Calculated properties

Within r2SCAN, Sn_In (site 2 of 4) in In4GaAlSb6 (P3m1, trigonal) (with 25% tin) is found to have an a-axis length of 4.584 angstrom, a lattice parameter c of 22.40 angstrom, an average distance from the impurity site to the 4 nearest atoms of 2.875 angstrom and a volume change per atom of 2.418 %. Within r2SCAN, FrK2As (Fm-3m, cubic) is found to have an a-axis length of 8.375 angstrom. Bi_Ge (site 3 of 6) in Sn2SiGe3 (P1, triclinic) (substitution level 1/12) was studied in r2SCAN, where its a-axis length equals 4.249 angstrom, its cell length b equals 7.382 angstrom, its lattice parameter c equals 11.23 angstrom, its average distance from the impurity site to the 4 nearest atoms equals 2.779 angstrom and its volume change per atom equals 3.991 %. Cd_Hg (site 1 of 2) in BeHg3S4 (I-42m, tetragonal) (substitution level 1/24) was studied in r2SCAN, where its a-axis length equals 5.660 angstrom, its lattice parameter c equals 11.19 angstrom, its average distance from the impurity site to the 4 nearest atoms equals 2.561 angstrom and its volume change per atom equals -0.050 %.